Simulation summary

We ran DFT-LDA on CaAl4 (space group I4/mmm) and found that its computed VBM–CBM gap is 0.00 eV.